Computed values

compound  space group  method  theoretical minimum direct energy gap [eV]  theoretical band gap including spin-orbit coupling [eV]
CsAg3ZrSe4  P-43m  HSE06 hybrid DFT  2.90  2.07